Compound & System & Functional & Remark & Result \\
\hline
bare β-Si3N4 (0001) surface & surface Si atom (bonded to 3 N, and to C of the adsorbate; 0.3 Å below the adsorbate-free surface's top heavy atom; one of 2 alike) beside intact adsorbed pyridine, surface coverage 0.67 nm⁻² & r2SCAN ΔSCF on r2SCAN+rVV10 geometries & its lab check passed, but had no case like this; the surface is metastable, as it has a lower form & binding energy Eb of the silicon 2p3/2 level with respect to the vacuum level of the surface without adsorbates (calibrated to one measured line) 106.83 eV; ΔEB(Si 2p3/2) relative to the substrate line 0.02 eV; initial-state contribution to the Si 2p3/2 core-level shift relative to the substrate peak 0.04 eV; Si 2p3/2 final-state shift vs. the substrate line -0.02 eV \\
Si(100)-(2×1) slab with one OH at the same end of every dimer in a row and one H at the opposite end & surface Si atom (bonded to O and 2 Si, and to O of the adsorbate; 1.4 Å below the adsorbate-free surface's top heavy atom) beside reacted EtCOOH (inserted into a surface Si-Si bond), surface coverage 0.85 nm⁻² & HSE06 ΔSCF on r2SCAN+rVV10 geometries & other products may be lower & binding energy Eb of the silicon 2p3/2 level with respect to the vacuum level of the surface without adsorbates (calibrated to one measured line) 105.37 eV; ΔEB(Si 2p3/2) relative to the substrate line 1.69 eV \\
bare Mo(110) surface & Si atom (bonded to 3 C and Cl) of intact adsorbed SiMe3Cl, surface coverage 0.89 nm⁻² & RPBE ΔSCF on r2SCAN+rVV10 geometries & its lab check passed, but had no case like this; at best metastable, as a reacted form is lower & Si 2p3/2 core-level binding energy relative to EF (calibrated against one experimental peak) 101.45 eV \\
clean (010) face of orthorhombic NiSi (Pnma, shortest axis b) & surface Si atom (bonded to 4 Ni and Si, and to Si of the adsorbate; 0.1 Å above the adsorbate-free surface's top heavy atom) beside reacted trisilylamine (split into H7NSi3 (on Ni and Si), H (on Si) and H (on Ni)), surface coverage 0.89 nm⁻² & PBEsol ΔSCF on r2SCAN+rVV10 geometries & its lab check passed, but had no case like this; the thin slab distorts; the surface is metastable, as it has a lower form; other products may be lower & Si 2p3/2 core-level binding energy relative to EF (calibrated against one experimental peak) 99.32 eV; ΔEB(Si 2p3/2) relative to the substrate line -0.44 eV \\
amorphous SiO2 with 4.1 OH per nm² & Si atom (in C4H12NSi; bonded to 2 H and N, and to O of the surface) of the adsorbed product of the step O-H* + SiH2(NHtBu)2 → O-SiH2(NHtBu)* + tBuNH2, coverage 0.69 per nm² & HSE06 ΔSCF on r2SCAN+rVV10 geometries & its lab check passed, but had no case like this; one small patch, and a learned potential made the glass; the surface is metastable, as it has a lower form; the product may have lower forms & binding energy Eb of the silicon 2p3/2 level with respect to the vacuum level of the surface without adsorbates (calibrated to one measured line) 107.49 eV; ΔEB(Si 2p3/2) relative to the substrate line -1.42 eV \\
amorphous HfO2 surface at a coverage of 6.7 OH per nm² & Si atom (bonded to 2 N and 2 C) of intact adsorbed SiMe2(NMe2)2, surface coverage 0.84 nm⁻² & PBEsol ΔSCF on r2SCAN+rVV10 geometries & its lab check passed, but had no case like this; one small patch, and a learned potential made the glass & binding energy Eb of the silicon 2p3/2 level with respect to the vacuum level of the surface without adsorbates (calibrated to one measured line) 105.46 eV \\
hydroxylated bixbyite In2O3(111) surface with 3.4 bridging OH groups per nm² & Si atom (in C3H9Si; bonded to 3 C, and to O of the surface) of the adsorbed product of the step O-H* + SiMe3(NMe2) → O-SiMe3* + HNMe2, surface coverage 0.56 nm⁻² & HSE06 ΔSCF on r2SCAN+rVV10 geometries & its lab check passed, but had no case like this; the product may have lower forms & binding energy Eb of the silicon 2p3/2 level with respect to the vacuum level of the surface without adsorbates (calibrated to one measured line) 104.90 eV \\
pristine am-InGaZnO4 surface & Si atom (bonded to N and 3 C) of intact adsorbed SiMe3(NMe2), surface coverage 0.86 nm⁻² & r2SCAN ΔSCF on r2SCAN+rVV10 geometries & its lab check passed, but had no case like this; one small patch, and a learned potential made the glass & binding energy Eb of the silicon 2p3/2 level with respect to the vacuum level of the surface without adsorbates (calibrated to one measured line) 106.74 eV \\
bare wurtzite ZnO(10-10) & Si atom (in C3H9Si; bonded to 3 C, and to O of the surface) of the adsorbed product of the step SiMe3(NMe2) → SiMe3* + NMe2*, coverage 0.75 per nm² & r2SCAN ΔSCF on r2SCAN+rVV10 geometries & its lab check passed, but had no case like this; the product may have lower forms & binding energy Eb of the silicon 2p3/2 level with respect to the vacuum level of the surface without adsorbates (calibrated to one measured line) 106.34 eV \\
adsorbate-free cubic-phase TaN(100) with structural distortion & Si atom (in H4NSi2; bonded to H and N, and to 2 N of the surface) of reacted trisilylamine (split into SiH2 (on N and Ta), 3 × H (on Ta) and H4NSi2 (on N and Ta)), surface coverage 0.65 nm⁻² & RPBE ΔSCF on r2SCAN+rVV10 geometries & its lab check passed, but had no case like this; the thin slab distorts; the surface is metastable, as it has a lower form; the slab is probably too thin, so it may be 0.4 eV off; other products may be lower & Si 2p3/2 core-level binding energy relative to EF (calibrated against one experimental peak) 101.27 eV \\
OH-terminated 4H-SiC(0001) (one OH per surface Si atom) & - & r2SCAN ΔSCF on r2SCAN+rVV10 geometries & an idealized termination & vacuum-referenced Si 2p3/2 XPS binding energy of the interior component at a depth of roughly 6 Å (calibrated to a single measured peak) 105.33 eV; vacuum-referenced C 1s XPS binding energy of the interior component at a depth of roughly 6 Å (calibrated to a single measured peak) 287.65 eV \\
bare Ru(0001) surface & Si atom (bonded to O and 3 C) of intact adsorbed SiMe3(OH), surface coverage 0.99 nm⁻² & r2SCAN ΔSCF on r2SCAN+rVV10 geometries & its lab check passed, but had no case like this; the hole is probably overscreened in this small cell & Si 2p3/2 core-level binding energy relative to EF (calibrated against one experimental peak) 101.25 eV \\
CoSi2(111) (bare, Si-Co-Si termination) & surface Si atom (bonded to 3 Co and 3 Si, and to F of the adsorbate; level with the adsorbate-free surface's top heavy atom) beside reacted SiF4 (split into F3Si (on Co) and F (on Si)), surface coverage 0.91 nm⁻² & PBEsol ΔSCF on r2SCAN+rVV10 geometries & its lab check passed, but had no case like this; other products may be lower & Si 2p3/2 core-level binding energy relative to EF (calibrated against one experimental peak) 99.93 eV; ΔEB(Si 2p3/2) relative to the substrate line 0.35 eV \\
bare W(110) surface & Si atom (bonded to N and 3 C; one of 2 alike) of intact adsorbed SiMe3(NHSiMe3), surface coverage 0.88 nm⁻² & r2SCAN ΔSCF on r2SCAN+rVV10 geometries & its lab check passed, but had no case like this; at best metastable, as a reacted form is lower & Si 2p3/2 core-level binding energy relative to EF (calibrated against one experimental peak) 101.18 eV \\
bare C54-TiSi2(001) & surface Si atom (bonded to Si and 3 Ti, and to C of the adsorbate; 0.1 Å above the adsorbate-free surface's top heavy atom) beside intact adsorbed W(CO)6, coverage 0.64 per nm² & PBEsol ΔSCF on r2SCAN+rVV10 geometries & its lab check passed, but had no case like this; the thin slab distorts; the surface is metastable, as it has a lower form; at best metastable, as a reacted form is lower & Si 2p3/2 core-level binding energy relative to EF (calibrated against one experimental peak) 99.50 eV; ΔEB(Si 2p3/2) relative to the substrate line 0.34 eV \\
bare NiAl(110) & Si atom (bonded to 2 H, and to 2 Ni of the surface) of intact adsorbed SiH4, coverage 1.08 per nm² & PBEsol ΔSCF on r2SCAN+rVV10 geometries & its lab check passed, but had no case like this; partly dissociated, with a bond stretched by over 18% & Si 2p3/2 core-level binding energy relative to EF (calibrated against one experimental peak) 100.19 eV \\